DFT results

formula & symmetry & case & theory & remark & result \\
\hline
alpha-aluminum oxide & - & F_O-H_i, total magnetic moment 1 μB for q = +1 and 0 μB for q = 0 & HISS & one charge is never the lowest (negative U); one vibration describes it poorly; such barriers missed their lab check, and real ones can be far lower & height of the crossing point above the initial-state minimum in the configuration coordinate diagram, electron capture at q = +1 0.91 eV; electron capture barrier from Marcus theory (initial charge state +1) 0.24 eV; E_b,p (classical, CC diagram, q = 0 before capture) 0.35 eV; ΔE_b for h⁺ capture (Marcus), initial charge state 0 0.19 eV \\
HZO & Pc & Vac_Hf, total magnetic moment 0 μB for q = -2 and 1 μB for q = -3, metastable configuration at q = -3 & DD-r2SCAN & a lower electronic state was found; one charge is never the lowest (negative U); one vibration describes it poorly; the host also self-traps holes; such barriers missed their lab check, and real ones can be far lower & E_b,p (classical, CC diagram, q = -3 before capture) 0.34 eV \\
3C-silicon carbide & - & Zn_Si, total magnetic moment 1 μB for q = -1 and 0 μB for q = -2 & HISS & such barriers missed their lab check, and real ones can be far lower & height of the crossing point above the initial-state minimum in the configuration coordinate diagram, electron capture at q = -1 0.15 eV; electron capture barrier from Marcus theory (initial charge state -1) 0.22 eV; ΔE_b for h⁺ capture (Marcus), initial charge state -2 0.65 eV \\
monoclinic gallium(III) oxide & - & S_O-Vac_O, O sites: CN = 3 to Ga, d_avg = 1.91 Å, and CN = 3 to Ga, d_avg = 1.87 Å, M = 1 μB (q = +1), 0 μB (q = 0), metastable at q = +1 & r2SCAN & one charge is never the lowest (negative U); the host also self-traps holes; from an extrapolated curve; such barriers missed their lab check, and real ones can be far lower & E_b,p (classical, CC diagram, q = 0 before capture) 0.01 eV \\
wurtzite aluminum nitride & P63mc & Ca_Al-H_i, total magnetic moment 0 μB for q = 0 and 1 μB for q = -1, metastable configuration at q = -1 & r2SCAN & one charge is never the lowest (negative U); one vibration describes it poorly; from an extrapolated curve; such barriers missed their lab check, and real ones can be far lower & height of the crossing point above the initial-state minimum in the configuration coordinate diagram, electron capture at q = 0 0.66 eV; electron capture barrier from Marcus theory (initial charge state 0) 0.62 eV; ΔE_b for h⁺ capture (Marcus), initial charge state -1 0.46 eV \\
diamond cubic silicon & Fd-3m & Pt_Si-F_i, total magnetic moment 1 μB for q = 0 and 0 μB for q = -1, metastable configuration at q = -1 & DD-r2SCAN & from an extrapolated curve; such barriers missed their lab check, and real ones can be far lower & height of the crossing point above the initial-state minimum in the configuration coordinate diagram, electron capture at q = 0 0.00 eV; E_b,p (classical, CC diagram, q = -1 before capture) 1.21 eV \\
zinc blende ZnS & - & Ni_Zn, total magnetic moment 2 μB for q = 0 and 1 μB for q = -1 & HSE06 & such barriers missed their lab check, and real ones can be far lower & height of the crossing point above the initial-state minimum in the configuration coordinate diagram, electron capture at q = 0 0.70 eV; electron capture barrier from Marcus theory (initial charge state 0) 0.63 eV \\
InGaZnO4 & P2/m & Mg on Zn's site next to interstitial F, with its cations ordered, net spin 1 μB at charge 0 and 0 μB at charge -1 & r2SCAN & the same atoms are lower as another defect; such barriers missed their lab check, and real ones can be far lower & height of the crossing point above the initial-state minimum in the configuration coordinate diagram, electron capture at q = 0 0.72 eV \\